Si(100)-(2×1) with the dangling bond of every dimer atom saturated by one F, surface F atom (bonded to Si, and to Al of the adsorbate; level with the adsorbate-free surface's top heavy atom) beside intact adsorbed AlEt3, adsorption density 0.85 nm⁻²
functional: r2SCAN ΔSCF on r2SCAN+rVV10 geometries
remark: its lab check passed, but had no case like this; at best metastable, as a reacted form is lower
F 1s binding energy (referenced to the vacuum level of the adsorbate-free surface, calibrated to one measured line): 692.44 eV